Simulation summary

Q: What does r²SCAN give for Mg at the Σ3 (111) symmetric tilt boundary about [1-10] in bcc Mo (substitutional (Mo replaced), solute loading 5.82 atoms per nm²)?
A: The smallest distance between an magnesium atom and any molybdenum atom is 2.87 angstrom, the Bader charge on the magnesium solute is 1.55 e and the additional expansion perpendicular to the boundary plane vs. the clean boundary is 0.07 angstrom.